Calculated properties

Crystal & Case & Functional & Remark & Result \\
\hline
electron-induced dipolar dissociation of gaseous TiOI2 into I⁻ and TiOI⁺ & - & CCSD(T)//ωB97X-D3(BJ) & not checked against measurements; some of this molecule's thresholds have a large triples correction & thermochemical threshold at 0 K 7.96 eV \\
reaction Al(CH3CH(CH3)O)(C2H5)* → Al(CH3CH(CH3)O)* + C2H5* on Al-terminated γ-TiAl(110) & - & optB88-vdW//rev-vdW-DF2 & this method puts whole depositions too far uphill & reaction energy for separately adsorbed reactants and products 0.88 eV \\
*AlH2(CH3O) → *AlH2 + *CH3O on the Al-terminated (110) facet of Al3Ta & - & RPBE//rev-vdW-DF2 & this method puts whole depositions too far uphill & reaction energy for separately adsorbed reactants and products 0.66 eV \\
GaMe3 adsorbed on bare Ge(100), with buckled dimers (p(2×2)) & coverage 0.78 per nm², intact & rev-vdW-DF2//r2SCAN+rVV10 & the same calculation in r2SCAN+rVV10 missed its lab check; distant slab atoms move, so it may depend on the cell's size; at best metastable, as a reacted form is lower in r2SCAN+rVV10 & E_slab+ads − E_slab − E_ads,free -0.47 eV \\
gas-phase bond fission of CHF2O yielding HCOF + F & parent molecule: difluoromethoxy radical & r2SCAN-D4//ωB97X-D3(BJ) & not checked against measurements & 0 K bond dissociation energy 1.32 eV \\
(0001)-oriented β-Si3N4 covered by NH2 and NH species at respective areal densities of 6.0 and 6.0 per nm² & etch step (*N)2(*NH)Si(SH) + H2O(g) → (*N)2(*NH)Si(OH) + H2S(g) (H2O replacing SH), 1.50 nm² cell & HSE06-D3(BJ)//r2SCAN+rVV10 with a CCSD(T) cluster correction & not checked against measurements & initial-state adsorption energy Ead (negative for binding) -0.37 eV; reaction energy ΔEr (free reactants → free products) -0.63 eV; reaction energy before product desorption (relative to isolated reactants) -1.00 eV; desorption energy E_des of the volatile product 0.37 eV \\
gaseous GeCl(NMe2)2⁺ & singlet, cation of: chlorobis(dimethylamido)germanium & ωB97X-D3(BJ) & - & zero point energy (ZPE) 4.598 eV \\
low-density amorphous structure of InGaZnO4 at 5.53 grams per cubic centimetre & Ga atom (bonded to 4 O; 3.27 Å from the defect) at an O vacancy holding two H (charge 0; as two H on metals; the missing O was bonded to 2 In and 1 Zn; nearest metals In at 2.0 Å, Zn at 2.1 Å, In at 2.1 Å, Zn at 3.6 Å and Zn at 3.6 Å) & LAK on r2SCAN geometries & such values missed their lab check; a learned potential made the glass & ⁷¹Ga quadrupolar coupling constant C_Q -21.1 MHz \\